Calculated properties

silver palladium fluoride Ag$_{2}$PdF$_{5}$ [C2/c, #15]
functional: DFT (r2SCAN)
energy of formation: -1.37 eV per atom

orthorhombic Ca2 Pd3 Pr1 [Cmmm, orthorhombic]
functional: r2SCAN+rVV10
energy of formation: -0.69 eV per atom